Crystal & Symmetry & Theory & ΔH_f [eV atom⁻¹] \\
\hline
AgIn8As7S32 & P1 & r2SCAN+rVV10 & -0.2 \\
La17LuSc6O36 & P1 & HSE06 & -3.6 \\
V2Cu & Immm & r2SCAN & 0.1 \\
Ru2FeSn & Fm-3m & r2SCAN+rVV10 & -0.1 \\
Li7O2Cl3 & I4/mmm & r2SCAN & -2.0 \\
Ca2Sb2O5 & P21/m & HSE06 & -2.2 \\
sulvanite Cu3NbS4 & P-43m & r2SCAN & -0.7 \\
Na2BaTa2O7 & I4/mmm & r2SCAN & -2.9 \\